Simulation summary

At the DFT (PBEsol) level, Co3 Cu10 Ni3 in Cmmm, orthorhombic shows a volume of 11 Å³ per atom.